r2SCAN run on tetragonal Ca2LaSc (P4mm, no. 99), in the Ca2LaY lattice finished: resistivity times mean free path, ρλ (in the basal plane) = 39.65 10⁻¹⁶ Ω m², resistivity times mean free path, ρλ (along c) = 73.51 10⁻¹⁶ Ω m²